free-standing (011) slab of polar orthorhombic (Pca21) Hf0.5Zr0.5O2 with 6 cation layers, c as the polar axis, Hf layers alternating with Zr layers, 37 Å² surface cell with 1 H⁺ bound to the negative side and 1 OH⁻ to the positive side by r2SCAN+rVV10 (remark: not checked against measurements) -> eff. coordination no., cation layer 1 from the positive-polarization side 5.6, eff. coordination no., cation layer 2 from the positive-polarization side 6.5, eff. coordination no., cation layer 3 from the positive-polarization side 6.8, eff. coordination no., cation layer 4 from the positive-polarization side 6.6, eff. coordination no., cation layer 5 from the positive-polarization side 6.8, eff. coordination no., cation layer 6 from the positive-polarization side 5.3
free-standing (110)-cut slab of CaF₂-type CeO2 (Fm-3m) containing 8 cation planes, 1 O per face in a 42 Å² surface unit cell, each replaced with 2 Cl by r2SCAN+rVV10 (remark: not checked against measurements) -> ECoN in cation layer 1 from the surface (mean of both sides) 6.1, ECoN in cation layer 2 from the surface (mean of both sides) 7.7, ECoN in cation layer 3 from the surface (mean of both sides) 8.0, ECoN in cation layer 4 from the surface (mean of both sides) 8.0
unsupported (100) nanosheet comprising 6 cationic layers of antipolar Pbca-HfO2, planes indexed in a 10.0 × 5.2 × 5.0 Å lattice, strained by -1.5% along both in-plane axes, bare surfaces by r2SCAN+rVV10 (remark: not checked against measurements) -> effective CN in cation plane 1, counted from the surface of higher vacuum energy 5.1, effective CN in cation plane 2, counted from the surface of higher vacuum energy 6.0, effective CN in cation plane 3, counted from the surface of higher vacuum energy 6.9, effective CN in cation plane 4, counted from the surface of higher vacuum energy 6.9, effective CN in cation plane 5, counted from the surface of higher vacuum energy 6.9, effective CN in cation plane 6, counted from the surface of higher vacuum energy 5.5
free-standing (101) slab of tetragonal (P42/nmc) ZrO2 with 5 cation layers, each surface loses 4 O per 45 Å² cell and gains 2 F per O lost, hkl referred to a 3.6 × 3.6 × 5.2 Å cell by r2SCAN+rVV10 (remark: not checked against measurements; it may have no barrier to the lower form; only metastable) -> ECoN in cation layer 1 from the surface (mean of both sides) 6.8, ECoN in cation layer 2 from the surface (mean of both sides) 5.9, ECoN in cation layer 3 from the surface (mean of both sides) 6.3
a free-standing (101) film of 5 cation layers cut from anatase (I41/amd) TiO2, bare by r2SCAN+rVV10 (remark: not checked against measurements) -> ECoN in cation layer 1 from the surface (mean of both sides) 5.1, ECoN in cation layer 2 from the surface (mean of both sides) 5.9, ECoN in cation layer 3 from the surface (mean of both sides) 5.9
freestanding (11-20)-oriented film of wurtzite GaN (P63mc, 7 cation layers thick), no adsorbates by r2SCAN+rVV10 (remark: not checked against measurements) -> ECoN in cation layer 1 from the surface (mean of both sides) 3.0, ECoN in cation layer 2 from the surface (mean of both sides) 4.0, ECoN in cation layer 3 from the surface (mean of both sides) 4.0, ECoN in cation layer 4 from the surface (mean of both sides) 4.0
a free-standing (110) film of 10 cation layers cut from rock salt (Fm-3m) MgO, bare by r2SCAN+rVV10 (remark: not checked against measurements) -> ECoN in cation layer 1 from the surface (mean of both sides) 3.9, ECoN in cation layer 2 from the surface (mean of both sides) 5.9, ECoN in cation layer 3 from the surface (mean of both sides) 6.0, ECoN in cation layer 4 from the surface (mean of both sides) 6.0, ECoN in cation layer 5 from the surface (mean of both sides) 6.0
unsupported monoclinic θ-Al2O3(100) film (C2/m, 5 cation layers), Miller indices referred to a 11.8 × 2.9 × 5.6 Å cell, clean surface by r2SCAN+rVV10 (remark: not checked against measurements) -> effective CN in cation plane 1, counted from the surface of higher vacuum energy 4.2, effective CN in cation plane 2, counted from the surface of higher vacuum energy 4.8, effective CN in cation plane 3, counted from the surface of higher vacuum energy 4.9, effective CN in cation plane 4, counted from the surface of higher vacuum energy 4.9, effective CN in cation plane 5, counted from the surface of higher vacuum energy 4.5